(100)-oriented Ga3RhO6 surface in P2_1/m, no. 11 | the study of adsorption in HSE06+D4 (starting from r2SCAN's structures) | E_ads of H2O (HSE06+D4) -1.29 eV | E_ads of NH3 (HSE06+D4) -1.95 eV | HSE06-D4 relative adsorption energy ΔΔE_ads(H2O − NH3) 0.66 eV
Ag2MoO4 in Pnma, (010) surface, slab: large | the study of adsorption in HSE06+D4 (starting from r2SCAN+rVV10's structures) | E_ads of H2O (HSE06+D4) -0.63 eV